{"compound": "AlGaNP", "space_group": "No. 8", "system": "biaxially strained by -1.6% in the (001) plane", "method": "PBEsol", "density of states within about 0.4 eV of the Fermi energy [states/eV per atom]": 0.041, "energy relative to the unstrained structure [meV atom⁻¹]": 4.998, "mean in-plane stress σ∥ (positive = tensile) [GPa]": -3.297}
{"compound": "AsGa2In2N3", "space_group": "No. 160", "method": "r²SCAN", "E_form [eV per atom]": -0.1}
{"compound": "HfO8V3", "space_group": "No. 47", "system": "biaxially strained by +1.5% in the (001) plane", "method": "PBEsol", "calculated Eg [eV]": 0.0}
{"compound": "As3Sb", "space_group": "Pm", "system": "+0.8% uniaxial strain along [001]", "method": "PBEsol", "V/N [Å3/atom]": 23}
{"compound": "Al2GeO7Si", "space_group": "No. 8", "method": "AM05", "remark": "doubtful", "harmonic mean of the directional hole effective masses [m0]": 1.855}
{"compound": "CoFe2MnNi8", "space_group": "No. 99", "method": "vdW-DF-cx", "remark": "doubtful: it includes the strain energy of another functional's geometry", "E_form [eV per atom]": -0.1}
{"compound": "Cd2Mg3S3Se3Zn", "space_group": "No. 8", "system": "uniaxial [010] strain of +1.5%", "method": "r²SCAN", "unit-cell edge length a [Å]": 7.078, "unit-cell parameter b [Å]": 12.55, "lattice constant c [Å]": 7.057, "ρ_calc [g/cm³]": 3.895, "average nearest-neighbour interatomic distance [Å]": 2.461, "shortest S–X distance (X in the first shell) [Å]": 2.373}
{"compound": "Cu4In3O8Sc", "space_group": "No. 12", "method": "PBEsol", "electron effective mass m* [m0]": 0.48}